Calculated properties

optB88-vdW predicts that orthorhombic InGa₂Zn (No. 47) has a density of states N(E) averaged over approximately EF ± 0.2 eV of 0.372 states/eV per atom and an average Fermi velocity of 9.973 10⁵ m/s.